Computed values

| formula | symmetry | system | method | remark | result |
|---|---|---|---|---|---|
| N-doped Mo(100) (one substitutional dopant, site 3.0 Å below the surface) | - | N relaxes off the site | RPBE on rescaled rev-vdW-DF2 geometries | the same calculation in rev-vdW-DF2 missed its lab check on pure metals | N-on-Mo defect formation energy E_f (chemical potentials: gas-phase NH₃ − 3/2 H₂ for N, elemental solid for Mo) 2.49 eV; seg. energy (ref. like site at depth 4.6 Å, negative favors this site) -0.26 eV |
| the gas-phase reaction RuO4 + SiH3NHSiH3 → RuO3(N(SiH3)2)(OH) | - | second reactant: a molecular model of an imide bridge; surface modeled: silicon nitride | ωB97X-D3(BJ) | spin-contaminated | S(TS) − S(separated reactants) at 298 K and 1 bar on the singlet spin surface -175.2 J/(mol K); change in zero-point energy on going from the free reactants to the singlet transition state -8.4 kJ/mol |
| aminated (001) facet of monoclinic HfO₂ with bridge sites occupied by NH₂ at 3.8 groups/nm² and OH at 3.8 groups/nm² | - | reaction N-H* + SiMe3(NMe2) → N-SiMe3* + HNMe2 (SiMe3(NMe2) = (dimethylamino)trimethylsilane), 1.06 nm² cell, gas at 10 Pa | transition-state theory on ωB97M-V//r2SCAN+rVV10 | r2SCAN+rVV10 missed its lab check on sticking probabilities; a lower path may exist; the slab has a lower form | Arrhenius activation energy for reaction from the adsorbed state (250 °C) 1.59 eV; log10 of the rate constant from the adsorbed state in s⁻¹ at 250 °C -4.4; common logarithm of the rate coefficient for the reverse process (per second) at 250 °C -4.9; lg of the reactive collision probability at the surface at 250 °C -15.4 |
| clean, fully strained Si₀.₂₅Ge₀.₇₅(001)-2×1, lattice-matched in plane to Si (strain −3.0%) | - | reaction Si2H6(g) → Si2H5* + H* (dissociative adsorption) at the two atoms of one dimer (bare Si and bare Si), 2.36 nm² cell | transition-state theory on HSE06-D3(BJ)//r2SCAN+rVV10 | r2SCAN+rVV10 missed its lab check on barriers; one random arrangement of the alloy | log10 of the reaction rate per free site in s⁻¹ from the gas at 1 Torr and 400 °C 4.7; log10 of the reaction rate per free site in s⁻¹ from the gas at 1 Torr and 500 °C 4.3; log10 of the rate constant in s⁻¹ from the adsorbed state at 300 °C 9.1; log10 of the rate constant in s⁻¹ from the adsorbed state at 400 °C 9.5; log10 of the rate constant in s⁻¹ from the adsorbed state at 500 °C 9.8 |
| wurtzite Al0.67Sc0.33N with Zn on 6.25% of the cation sites and compensating vacancies on 2.08% of the N sites | - | stress-free, one quasi-random Al29Sc16Zn3N47 cell, uniform polarization reversal through the layered hexagonal structure | LDA | the same calculation in r2SCAN+rVV10 missed its lab check; real films switch at far lower fields | theoretical intrinsic coercivity from the steepest slope of the polarization-reversal path, forward 8.6 MV/cm; theoretical intrinsic coercivity from the steepest slope of the polarization-reversal path, backward 6.9 MV/cm |
| Ti2N | P42/mnm | O trapped at a vacancy of Ti, O next to 5 Ti and 2 N | r2SCAN | - | partial charge on oxygen from Bader analysis -1.33 e; O Bader volume 10.7 Å3 |
| Mo lattice-matched in-plane to an Rh(110) substrate | - | - | rev-vdW-DF2 | the same calculation in r2SCAN+rVV10 missed its lab check on wetting | ΔE per atom for adding monolayer 1 from unstrained bulk metal (< 0 for wetting) 0.07 eV; ΔE per atom for adding monolayer 2 from unstrained bulk metal 0.28 eV; ΔE per atom for adding monolayer 3 from unstrained bulk metal 0.30 eV; Δγ for the first monolayer, bulk-metal reference 0.10 J m-2; Eb per atom at 1 ML vs. free atoms (positive = bound) 6.69 eV; energy cost per atom of placing the first monolayer in the second layer, with the substrate's top layer above it -0.70 eV |
| amorphous SiO2 with 4.1 OH per nm² | - | MoF6 adsorbed on a full inhibitor layer of ethanol (bound by EtOH + OH* → C2H5O* + H2O; 3.4 per nm²), 1.45 nm² cell, gas at 10 Pa | transition-state theory on r2SCAN+rVV10 | not checked against measurements; one patch of a glass that a learned potential made; the slab has a lower form; with estimated vibrations | log₁₀ of the equilibrium fractional surface coverage of the undissociated molecule at 400 °C, reactions excluded -9.1 |
| nitrogen substituting for oxygen in amorphous indium gallium zinc oxide (In:Ga:Zn = 4:2:3) | - | - | HSE06 | a learned potential made the glass; not checked against measurements, and a related check on crystals missed | σ of ε(+1/-1) over sites 0.18 eV; std. dev. among sites of the +1/-1 transition energy level w.r.t. the VBM 0.19 eV |
| gas-phase reaction RhF4 → RhF3 + F | - | - | RPBE//PBE0-D3(BJ) | not checked against measurements | reaction enthalpy ΔrH at T = 298 K 302.8 kJ/mol |
| beta-Si₃N₄ | P6₃/m, No. 176 | hydrogen–carbon defect pair (Hᵢ–C_N), charge -1, spin 1/2, on the N site with 3 Si at a mean 1.74 Å, about Cs symmetry, nucleus: N with 3 Si at 1.71 to 1.74 Å, 1.74 Å from the atom with the most spin, mean of 2 alike, the lower in isotropic coupling's size of 2 such | HSE06 | this charge is never the stable one | isotropic part of the nitrogen-14 hyperfine tensor 13.6 MHz; axial part b of the ¹⁴N hyperfine interaction (A∥ = a_iso + 2b) 1.12 MHz; ¹⁴N NQCC -2.35 MHz; EFG asymmetry parameter η 0.09; Voronoi atomic spin population ρ 0.042 electrons; spin-up minus spin-down s occupation in the atom's PAW sphere 0.004 electrons |
| the gas-phase ion-pair formation e⁻ + AlH2(NEtMe2) → AlH(NEtMe2)⁺ + H⁻ + e⁻ | - | - | PBE0-D3(BJ)//ωB97X-D3(BJ) | not checked against measurements | reaction threshold energy from thermochemistry at 0 K 7.92 eV |
| electron-impact fragmentation of YI₃ gas into the cation YI₂⁺ and the atomic anion I⁻ | - | - | ωB97M-V//ωB97X-D3(BJ) | not checked against measurements | reaction threshold energy from thermochemistry at 0 K 7.39 eV |
| a Si dangling bond (backed by three O) near the interface of SiO2 on Si(111) (model 2) | - | 1.2 Å into the amorphous SiO2 from interface 1 | HISS | one site in one model; a nearby site is lower; a lower state of another sort isn't counted; the same calculation in HSE06 missed its lab check | effective correlation energy U_eff at charge state 0 1.52 eV |
| a-InGaZnO₄ at a low density of 5.53 g/cm³ | - | Zn atom (bonded to 5 O at 1.93 to 2.27 Å), defect-free, quenched sample 8 | r2SCAN with semicore states | such values missed their lab check; a learned potential made the glass | ⁶⁷Zn C_Q -15.5 MHz |
| tetragonal (P42/nmc) Hf0.5Zr0.5O2 with La on 6.25% of the cation sites and compensating vacancies on 1.56% of the O sites | - | clamped to the polar phase's (111) plane at +3% biaxial strain, in its own lowest orientation, one quasi-random Hf15Zr15La2O63 cell | HSE06 on r2SCAN+rVV10 geometries | not checked against measurements; the tetragonal cell is distorted, and is tetragonal only on average | calculated energy gap (counting any defect levels) 5.46 eV |